Calculated properties

r2SCAN meta-GGA predicts that the (101) face of Ni3Tm2Si5 (space group Ibam, no. 72) (no spin) has a work function Φ of 4.25 eV.